r2SCAN+U gives NdVO3 (P-1) a lattice vibrational free energy at 50 K of 63 meV/atom, a lattice vibrational free energy at 100 K of 61 meV/atom, a lattice vibrational free energy at 200 K of 52 meV/atom, a lattice vibrational free energy at 298 K of 36 meV/atom, a lattice vibrational free energy at 600 K of -52 meV/atom and a lattice vibrational free energy at 1000 K of -224 meV/atom.

r2SCAN+U predicts that Cs$_{4}$CaNi$_{3}$F$_{12}$ (R-3m) has a lattice vibrational free energy at 50 K of 39 meV/atom, a lattice vibrational free energy at 100 K of 36 meV/atom, a lattice vibrational free energy at 200 K of 19 meV/atom, a lattice vibrational free energy at 298 K of -8 meV/atom, a lattice vibrational free energy at 600 K of -131 meV/atom and a lattice vibrational free energy at 1000 K of -353 meV/atom.

r2SCAN+rVV10 predicts that C$_{2}$H$_{5}$CdN$_{3}$O$_{5}$S (P-1) has a lattice vibrational free energy at 50 K of 170 meV/atom, a lattice vibrational free energy at 100 K of 168 meV/atom, a lattice vibrational free energy at 200 K of 160 meV/atom, a lattice vibrational free energy at 298 K of 148 meV/atom, a lattice vibrational free energy at 600 K of 85 meV/atom and a lattice vibrational free energy at 1000 K of -39 meV/atom.

r2SCAN+rVV10 predicts that germanium diselenide (GeSe$_{2}$) (Ibam) has a lattice vibrational free energy at 50 K of 28 meV/atom, a lattice vibrational free energy at 100 K of 21 meV/atom, a lattice vibrational free energy at 200 K of -3 meV/atom, a lattice vibrational free energy at 298 K of -39 meV/atom, a lattice vibrational free energy at 600 K of -191 meV/atom and a lattice vibrational free energy at 1000 K of -451 meV/atom.

r2SCAN gives Mg$_{2}$Se$_{3}$O$_{8}$ (C2/c) a lattice vibrational free energy at 50 K of 70 meV/atom, a lattice vibrational free energy at 100 K of 68 meV/atom, a lattice vibrational free energy at 200 K of 59 meV/atom, a lattice vibrational free energy at 298 K of 42 meV/atom, a lattice vibrational free energy at 600 K of -44 meV/atom and a lattice vibrational free energy at 1000 K of -212 meV/atom.

r2SCAN predicts that Ca$_{2}$SnIrO$_{6}$ (P2$_{1}$/c) has a lattice vibrational free energy at 50 K of 62 meV/atom, a lattice vibrational free energy at 100 K of 61 meV/atom, a lattice vibrational free energy at 200 K of 52 meV/atom, a lattice vibrational free energy at 298 K of 36 meV/atom, a lattice vibrational free energy at 600 K of -52 meV/atom and a lattice vibrational free energy at 1000 K of -224 meV/atom.

r2SCAN predicts that Li$_{4}$Ba$_{3}$As$_{4}$ (Immm) has a lattice vibrational free energy at 50 K of 31 meV/atom, a lattice vibrational free energy at 100 K of 26 meV/atom, a lattice vibrational free energy at 200 K of 5 meV/atom, a lattice vibrational free energy at 298 K of -26 meV/atom, a lattice vibrational free energy at 600 K of -165 meV/atom and a lattice vibrational free energy at 1000 K of -409 meV/atom.

r2SCAN+rVV10 gives TlCdCl3 (Pnma) a lattice vibrational free energy at 50 K of 21 meV/atom, a lattice vibrational free energy at 100 K of 13 meV/atom, a lattice vibrational free energy at 200 K of -16 meV/atom, a lattice vibrational free energy at 298 K of -56 meV/atom, a lattice vibrational free energy at 600 K of -223 meV/atom and a lattice vibrational free energy at 1000 K of -504 meV/atom.

r2SCAN predicts that EuCuSb (P6$_{3}$/mmc) has a lattice vibrational free energy at 50 K of 19 meV/atom, a lattice vibrational free energy at 100 K of 12 meV/atom, a lattice vibrational free energy at 200 K of -16 meV/atom, a lattice vibrational free energy at 298 K of -55 meV/atom, a lattice vibrational free energy at 600 K of -222 meV/atom and a lattice vibrational free energy at 1000 K of -502 meV/atom.

r2SCAN predicts that Mn$_{3}$ZnC (Pm-3m) has a lattice vibrational free energy at 50 K of 50 meV/atom, a lattice vibrational free energy at 100 K of 47 meV/atom, a lattice vibrational free energy at 200 K of 34 meV/atom, a lattice vibrational free energy at 298 K of 11 meV/atom, a lattice vibrational free energy at 600 K of -99 meV/atom and a lattice vibrational free energy at 1000 K of -301 meV/atom.

r2SCAN predicts that CaLa2S4 (I-42d) has a lattice vibrational free energy at 50 K of 32 meV/atom, a lattice vibrational free energy at 100 K of 29 meV/atom, a lattice vibrational free energy at 200 K of 11 meV/atom, a lattice vibrational free energy at 298 K of -18 meV/atom, a lattice vibrational free energy at 600 K of -149 meV/atom and a lattice vibrational free energy at 1000 K of -382 meV/atom.

r2SCAN gives Sc$_{6}$Al$_{2}$O (Fm-3m) a lattice vibrational free energy at 50 K of 39 meV/atom, a lattice vibrational free energy at 100 K of 37 meV/atom, a lattice vibrational free energy at 200 K of 23 meV/atom, a lattice vibrational free energy at 298 K of -1 meV/atom, a lattice vibrational free energy at 600 K of -117 meV/atom and a lattice vibrational free energy at 1000 K of -329 meV/atom.

r2SCAN gives BiAl2SbO8 (Cmmm) a lattice vibrational free energy at 50 K of 78 meV/atom, a lattice vibrational free energy at 100 K of 77 meV/atom, a lattice vibrational free energy at 200 K of 71 meV/atom, a lattice vibrational free energy at 298 K of 59 meV/atom, a lattice vibrational free energy at 600 K of -13 meV/atom and a lattice vibrational free energy at 1000 K of -161 meV/atom.

r2SCAN gives LaC6N9 (Cmcm) a lattice vibrational free energy at 50 K of 121 meV/atom, a lattice vibrational free energy at 100 K of 119 meV/atom, a lattice vibrational free energy at 200 K of 108 meV/atom, a lattice vibrational free energy at 298 K of 91 meV/atom, a lattice vibrational free energy at 600 K of 9 meV/atom and a lattice vibrational free energy at 1000 K of -148 meV/atom.

r2SCAN predicts that La$_{3}$SiN$_{4}$F (Pnma) has a lattice vibrational free energy at 50 K of 61 meV/atom, a lattice vibrational free energy at 100 K of 59 meV/atom, a lattice vibrational free energy at 200 K of 46 meV/atom, a lattice vibrational free energy at 298 K of 26 meV/atom, a lattice vibrational free energy at 600 K of -73 meV/atom and a lattice vibrational free energy at 1000 K of -260 meV/atom.

r2SCAN predicts that double perovskite Sr$_{2}$TmRuO$_{6}$ has a lattice vibrational free energy at 50 K of 57 meV/atom, a lattice vibrational free energy at 100 K of 55 meV/atom, a lattice vibrational free energy at 200 K of 43 meV/atom, a lattice vibrational free energy at 298 K of 23 meV/atom, a lattice vibrational free energy at 600 K of -76 meV/atom and a lattice vibrational free energy at 1000 K of -264 meV/atom.

r2SCAN predicts that lead sulfite (PbSO$_{3}$) (P2$_{1}$/m) has a lattice vibrational free energy at 50 K of 66 meV/atom, a lattice vibrational free energy at 100 K of 62 meV/atom, a lattice vibrational free energy at 200 K of 46 meV/atom, a lattice vibrational free energy at 298 K of 22 meV/atom, a lattice vibrational free energy at 600 K of -87 meV/atom and a lattice vibrational free energy at 1000 K of -287 meV/atom.

r2SCAN+U predicts that La2ScVO6 (P21/c) has a lattice vibrational free energy at 50 K of 59 meV/atom, a lattice vibrational free energy at 100 K of 57 meV/atom, a lattice vibrational free energy at 200 K of 47 meV/atom, a lattice vibrational free energy at 298 K of 30 meV/atom, a lattice vibrational free energy at 600 K of -63 meV/atom and a lattice vibrational free energy at 1000 K of -242 meV/atom.

r2SCAN+rVV10 predicts that NaAg$_{3}$HfSe$_{4}$ (P-43m) has a lattice vibrational free energy at 50 K of 21 meV/atom, a lattice vibrational free energy at 100 K of 13 meV/atom, a lattice vibrational free energy at 200 K of -15 meV/atom, a lattice vibrational free energy at 298 K of -55 meV/atom, a lattice vibrational free energy at 600 K of -222 meV/atom and a lattice vibrational free energy at 1000 K of -503 meV/atom.

r2SCAN+U gives Ba2CrSbO6 (Fm-3m) a lattice vibrational free energy at 50 K of 58 meV/atom, a lattice vibrational free energy at 100 K of 56 meV/atom, a lattice vibrational free energy at 200 K of 46 meV/atom, a lattice vibrational free energy at 298 K of 28 meV/atom, a lattice vibrational free energy at 600 K of -65 meV/atom and a lattice vibrational free energy at 1000 K of -246 meV/atom.

r2SCAN+U predicts that W(PO$_{4}$)F (C2/c) has a lattice vibrational free energy at 50 K of 86 meV/atom, a lattice vibrational free energy at 100 K of 84 meV/atom, a lattice vibrational free energy at 200 K of 75 meV/atom, a lattice vibrational free energy at 298 K of 60 meV/atom, a lattice vibrational free energy at 600 K of -20 meV/atom and a lattice vibrational free energy at 1000 K of -177 meV/atom.

r2SCAN predicts that rock-salt InN (Fm-3m) has a lattice vibrational free energy at 50 K of 52 meV/atom, a lattice vibrational free energy at 100 K of 50 meV/atom, a lattice vibrational free energy at 200 K of 39 meV/atom, a lattice vibrational free energy at 298 K of 19 meV/atom, a lattice vibrational free energy at 600 K of -82 meV/atom and a lattice vibrational free energy at 1000 K of -272 meV/atom.

r2SCAN gives σ-Ta2Al (P42/mnm) a lattice vibrational free energy at 50 K of 35 meV/atom, a lattice vibrational free energy at 100 K of 32 meV/atom, a lattice vibrational free energy at 200 K of 14 meV/atom, a lattice vibrational free energy at 298 K of -14 meV/atom, a lattice vibrational free energy at 600 K of -141 meV/atom and a lattice vibrational free energy at 1000 K of -368 meV/atom.

r2SCAN gives Na$_{4}$WO$_{5}$ (P-1) a lattice vibrational free energy at 50 K of 61 meV/atom, a lattice vibrational free energy at 100 K of 59 meV/atom, a lattice vibrational free energy at 200 K of 49 meV/atom, a lattice vibrational free energy at 298 K of 32 meV/atom, a lattice vibrational free energy at 600 K of -59 meV/atom and a lattice vibrational free energy at 1000 K of -236 meV/atom.

r2SCAN gives BaSrZn2O2Te2 (P3m1) a lattice vibrational free energy at 50 K of 32 meV/atom, a lattice vibrational free energy at 100 K of 27 meV/atom, a lattice vibrational free energy at 200 K of 5 meV/atom, a lattice vibrational free energy at 298 K of -27 meV/atom, a lattice vibrational free energy at 600 K of -167 meV/atom and a lattice vibrational free energy at 1000 K of -413 meV/atom.

r2SCAN+U+rVV10 gives cesium hexachlorotungstate(V) (CsWCl$_{6}$) (C2/c) a lattice vibrational free energy at 50 K of 28 meV/atom, a lattice vibrational free energy at 100 K of 22 meV/atom, a lattice vibrational free energy at 200 K of -2 meV/atom, a lattice vibrational free energy at 298 K of -37 meV/atom, a lattice vibrational free energy at 600 K of -188 meV/atom and a lattice vibrational free energy at 1000 K of -446 meV/atom.

r2SCAN+rVV10 predicts that ScH$_{2}$Br (R-3m) has a lattice vibrational free energy at 50 K of 112 meV/atom, a lattice vibrational free energy at 100 K of 110 meV/atom, a lattice vibrational free energy at 200 K of 102 meV/atom, a lattice vibrational free energy at 298 K of 87 meV/atom, a lattice vibrational free energy at 600 K of 16 meV/atom and a lattice vibrational free energy at 1000 K of -127 meV/atom.

r2SCAN predicts that La$_{2}$CuP$_{2}$O (C2/m) has a lattice vibrational free energy at 50 K of 38 meV/atom, a lattice vibrational free energy at 100 K of 34 meV/atom, a lattice vibrational free energy at 200 K of 18 meV/atom, a lattice vibrational free energy at 298 K of -8 meV/atom, a lattice vibrational free energy at 600 K of -131 meV/atom and a lattice vibrational free energy at 1000 K of -353 meV/atom.

r2SCAN+rVV10 gives rock-salt LaP (Fm-3m) a lattice vibrational free energy at 50 K of 30 meV/atom, a lattice vibrational free energy at 100 K of 26 meV/atom, a lattice vibrational free energy at 200 K of 7 meV/atom, a lattice vibrational free energy at 298 K of -22 meV/atom, a lattice vibrational free energy at 600 K of -157 meV/atom and a lattice vibrational free energy at 1000 K of -395 meV/atom.

r2SCAN gives CaZrSi$_{2}$O$_{7}$ (C2) a lattice vibrational free energy at 50 K of 86 meV/atom, a lattice vibrational free energy at 100 K of 85 meV/atom, a lattice vibrational free energy at 200 K of 77 meV/atom, a lattice vibrational free energy at 298 K of 64 meV/atom, a lattice vibrational free energy at 600 K of -9 meV/atom and a lattice vibrational free energy at 1000 K of -159 meV/atom.

r2SCAN predicts that Fe3SnGe (R-3m) has a lattice vibrational free energy at 50 K of 32 meV/atom, a lattice vibrational free energy at 100 K of 29 meV/atom, a lattice vibrational free energy at 200 K of 12 meV/atom, a lattice vibrational free energy at 298 K of -16 meV/atom, a lattice vibrational free energy at 600 K of -145 meV/atom and a lattice vibrational free energy at 1000 K of -375 meV/atom.

r2SCAN predicts that antiperovskite Ca3BiN (Pm-3m) has a lattice vibrational free energy at 50 K of 36 meV/atom, a lattice vibrational free energy at 100 K of 32 meV/atom, a lattice vibrational free energy at 200 K of 14 meV/atom, a lattice vibrational free energy at 298 K of -14 meV/atom, a lattice vibrational free energy at 600 K of -142 meV/atom and a lattice vibrational free energy at 1000 K of -371 meV/atom.